Computed values

We ran r2SCAN+rVV10 on the reaction O-InMe2* + O3 → O-InMe(OOOMe)* (oxidant's insertion; following O-H* + InMe3 → O-InMe2* + CH4; the grafted In is bonded to one O and one OH of the surface) on α-cristobalite SiO2(101) with 4.9 single silanols per nm² (1.63 nm² cell) (remark: not checked against measurements; one determinant describes ozone poorly; the surface has already gained unpaired spins) and found that its activation barrier relative to the adsorbed state is 0.04 eV.
When an O atom (bonded to 3 Ga; 3.76 Å from the defect) at interstitial H (charge +1; as a hydroxyl; nearest metals Ga at 2.5 Å, In at 2.6 Å, In at 2.7 Å, In at 2.9 Å and Ga at 2.9 Å) in amorphous form of InGaZnO4 is calculated with r2SCAN meta-GGA (remark: such values missed their lab check; a learned potential made the glass; includes a lasting rearrangement of the glass), the nuclear quadrupole coupling constant C_Q of ¹⁷O is 4.90 MHz and the electric-field-gradient (EFG) asymmetry η is 0.36.